With DFT-HSE06, we obtain for orthorhombic SnZn₃Se₂Te₂ (Amm2, no. 38) a mean electron effective mass of 0.33 electron masses.
With DFT-HSE06, we obtain for In5Ga2N7 (I-4m2) a mean electron effective mass of 0.09 electron masses.
With AM05, we obtain for rhombohedral MgGa₂SnO₆ (R3, no. 146) a mean electron effective mass of 0.25 electron masses.
With DFT-PBEsol, we obtain for monoclinic K₂HgBr₂Cl₂ (C2/m, no. 12) a mean electron effective mass of 0.38 electron masses.
Calculations on orthorhombic Tl₂Na₂TiTe₄ (C222, no. 21) with DFT-r2SCAN (remark: doubtful) yield a mean electron effective mass of 1.68 electron masses.
Calculations on rhombohedral GaAlB₃N₅ (R3m, no. 160) with MS0 yield a mean electron effective mass of 0.46 electron masses.
With vdW-DF3-opt1, we obtain for orthorhombic Ga₄S₄TeSe (Imm2, no. 44) a mean electron effective mass of 0.41 electron masses.
Calculations on YTeH (C2/m) with TASK (remark: doubtful) yield a mean electron effective mass of 2.44 electron masses.
With TASK, we obtain for rhombohedral MgZn₄SeTe₄ (R3m, no. 160) a mean electron effective mass of 0.22 electron masses.
With DFT-HSE06, we obtain for rhombohedral CdHg₄Zn₃S₈ (R3m, no. 160) a mean electron effective mass of 0.12 electron masses.
With mBEEF, we obtain for RbGaPH (P63mc) a mean electron effective mass of 0.16 electron masses.
With DFT (LDA), we obtain for tetragonal Li₂ScGaTe₄ (I4̄, no. 82) a mean electron effective mass of 0.57 electron masses.
With rSCAN, we obtain for monoclinic CsRbIn₂I₄ (C2, no. 5) a mean electron effective mass of 0.57 electron masses.
Calculations on rhombohedral CaAgSeCl (R3̄m, no. 166) with rVV10 yield a mean electron effective mass of 0.30 electron masses.
Calculations on rhombohedral AuGeP (R3m, no. 160) with BEEF-vdW yield a mean electron effective mass of 0.18 electron masses.
Calculations on monoclinic InGa₃S₂Se₄ (Cm, no. 8) with DFT-r2SCAN yield a mean electron effective mass of 0.26 electron masses.
Calculations on tetragonal K₄InBr₅ (I4/m, no. 87) with GAM yield a mean electron effective mass of 0.54 electron masses.
With DFT (LDA), we obtain for orthorhombic Mg₂Cd₂SeTe₃ (Fmm2, no. 42) a mean electron effective mass of 0.11 electron masses.
Calculations on orthorhombic CdBe₂S₂Se (Imm2, no. 44) with DFT-PBEsol yield a mean electron effective mass of 0.44 electron masses.
With r²SCAN+D3(BJ), we obtain for triclinic Hg₃Sb₂Br₂ (P1̄, no. 2) (remark: doubtful: the gap is so narrow that the bands may be inverted) a mean electron effective mass of 0.14 electron masses.
With GLLB-SC, we obtain for CdHgZn2Se4 (P-42m) a mean electron effective mass of 0.07 electron masses.
Calculations on rhombohedral sodium antimony disulfide (NaSbS₂) (R3m, no. 160) with TASK yield a mean electron effective mass of 0.31 electron masses.
Calculations on monoclinic PoSe₂ (C2/m, no. 12) with r²SCAN+D3(BJ) (remark: doubtful) yield a mean electron effective mass of 0.18 electron masses.
With DFT-HSE06, we obtain for orthorhombic SrPdH₄ (Immm, no. 71) (remark: doubtful) a mean electron effective mass of 0.48 electron masses.
With AK13, we obtain for rhombohedral AlGa₄As₅ (R3m, no. 160) a mean electron effective mass of 0.10 electron masses.
Calculations on tetragonal Cs₂MgTiTe₄ (I4̄2m, no. 121) with DFT-HSE06 yield a mean electron effective mass of 1.10 electron masses.
Calculations on trigonal LaZrBiO₆ (P312, no. 149) with r²SCAN+D3(BJ)-ATM yield a mean electron effective mass of 0.63 electron masses.
With DFT-HSE06, we obtain for rhombohedral CaGa₄P₄S (R3m, no. 160) a mean electron effective mass of 0.18 electron masses.
With DFT (LDA), we obtain for rhombohedral MgCd₂Hg₂S₅ (R3m, no. 160) a mean electron effective mass of 0.05 electron masses.
Calculations on trigonal TiCrSi₃C₅ (P3m1, no. 156) with MS2 yield a mean electron effective mass of 0.72 electron masses.
With HLE17, we obtain for rhombohedral Ba₂BN₂H (R3̄m, no. 166) a mean electron effective mass of 1.22 electron masses.
Calculations on tetragonal ZrSnS₄ (I4̄, no. 82) with DFT-r2SCAN yield a mean electron effective mass of 0.67 electron masses.